Calculated properties

crystal; symmetry; case; theory; remark; result
tetragonal Cd2SO; P-4m2, no. 115; -; PET-OMat-S (machine-learned potential); -; cell volume per atom 21.2 Å3/atom
orthorhombic BaSi2; -; +0.5% strain applied along the [001] axis; DFT-r2SCAN; -; "longest Si–neighbour distance in the first coordination sphere 2.416 Å; avg. transverse strain ε_T -0.148 %"
tetragonal Pd4Mn4Ge; I4/mmm, no. 139; -; DFT-PBEsol; not the ground state; "S-wave velocity of the polycrystalline material 2.269 km s⁻¹; θ_D from elastic constants 314.5 K"
trigonal Ti3C2N; P-3m1, no. 164; using the Zr3C2N cell parameters; DFT (LDA); -; electronic DOS in a window of about ±0.2 eV centered on the Fermi energy 0.311 states/eV per atom
tetragonal InAlO2; I4mm, no. 107; +2% strain applied along the [110] axis; r2SCAN+D4; -; "lowest zone-centre optic mode frequency (negative when imaginary) 204.1 cm-1; average high-frequency dielectric constant 4.424; static refractive index n(0) averaged over directions 2.103"
rhombohedral GaIn2Sc4N7; R3m, no. 160; -; DFT-PBEsol; -; ΔH_f -1.12 eV per atom
tetragonal Ni2LaGe2; I4/mmm, no. 139; -; optB88-vdW; -; electronic DOS in a window of about ±0.2 eV centered on the Fermi energy 0.815 states/eV per atom
LiZrIrPb; F-43m; -; MS2; -; cell volume per atom 17.2 Å3/atom
KCuH2; C2/m; +3% uniaxial strain along [001]; DFT-PBEsol; -; "a-axis length 11.10 Å; lattice constant b 4.615 Å; c 5.775 Å; density 2.744 g/cm^3; mean nearest-neighbour distance 2.001 Å; shortest H nearest-neighbour distance 1.697 Å"
BaAs; C2/m; -; PET-OMAD-S (machine-learned potential); -; K_0 33 GPa
BaLaTe2; R-3m; -; SOGGA; -; ΔH_f -1.64 eV per atom
orthorhombic AgIr2ScB2; Cmmm, no. 65; -; DFT-HSE06; -; calculated band gap 0.00 eV